Simulation summary

Ag₂SeSrTe (space group P3m1); r²SCAN+rVV10 (remark: without LO-TO splitting); highest zone-center phonon frequency 153 cm-1
CaLa₂O₆Rh (space group P2₁/c); PBEsol+U (remark: without LO-TO splitting); highest zone-center phonon frequency 641 cm-1
GaZr (space group I4₁/amd); r2SCAN (remark: without LO-TO splitting); highest zone-center phonon frequency 254 cm-1
CsNa₃P₄O₁₂·4H₂O (space group Imm2); r2SCAN (remark: without LO-TO splitting); highest zone-center phonon frequency 3649 cm-1
orthorhombic chromium monoboride; r2SCAN (remark: without LO-TO splitting); highest zone-center phonon frequency 827 cm-1
Br₆HfV (space group P-31m); r²SCAN+U+rVV10 (remark: without LO-TO splitting); highest zone-center phonon frequency 257 cm-1
Ag₂BaGeSe₄ (space group I222); r²SCAN+rVV10 (remark: without LO-TO splitting); highest zone-center phonon frequency 279 cm-1
MnO₆PdSr₂ (space group R-3); r²SCAN+U (remark: without LO-TO splitting); highest zone-center phonon frequency 673 cm-1
Pd2MnSn (space group Fm-3m); r2SCAN (remark: without LO-TO splitting); highest zone-center phonon frequency 177 cm-1
BaPd5 (space group P6/mmm); r2SCAN (remark: without LO-TO splitting); highest zone-center phonon frequency 223 cm-1
double perovskite Ba₂InO₆Sb; r2SCAN (remark: without LO-TO splitting); highest zone-center phonon frequency 750 cm-1
C3H6LiO7P (space group P-1); r²SCAN+rVV10 (remark: without LO-TO splitting); highest zone-center phonon frequency 3644 cm-1